According to DFT (r2SCAN), an O atom (bonded to 1 In, 1 Ga and 2 Zn; 2.75 Å from the defect) at an O vacancy holding one H (charge +1; as H on metal; the missing O was bonded to 1 In, 1 Ga and 2 Zn; nearest metals Zn at 1.8 Å, In at 2.2 Å, Zn at 2.3 Å, Zn at 3.0 Å and Ga at 3.1 Å) in amorphous InGaZnO4 (cooled at 3 K/ps) (remark: such values missed their lab check; a learned potential made the glass) has a C_Q (e²qQ/h) of ¹⁷O of -1.99 MHz and an electric field gradient asymmetry parameter of 0.73.